La6CSb2, (111) film, approximately 12 Å thick, indexed in the ordered unit cell, with Y on the outermost La sites by DFT (PBEsol) => mean distance to the nearest neighbour 2.654 Å, height between the outermost atoms 8.426 Å, distance from a replaced site to the nearest atom of the rest of the film 2.323 Å
K2Zn3O4 in C2/c, neutral O vacancy (site 1 of 2), 36-atom cell, from the pure elements by DFT (PBEsol) => defect formation energy 3.7 eV
KNbO3 in P4mm, Cr substituting for Nb, 25% Cr by r2SCAN+SOC => calculated widest gap near the Fermi level 0.626 eV, calculated gap between filled and empty levels 0.626 eV
IrIn2O6 in Pnnm, (001) surface, 17.4 Å film by DFT (PBEsol) => density of states within about 0.2 eV of the Fermi level 0.586 states/eV per atom